First-principles data

formula & space group & functional & remark & excess enthalpy over a mechanical mixture of F-43m ScPdSb and F-43m ScPtSb [meV per atom] \\
\hline
scandium palladium platinum antimonide Sc2PdPtSb2 & P-4m2 & HSE06 & doubtful: it includes the strain energy of another functional's geometry & 2.110 \\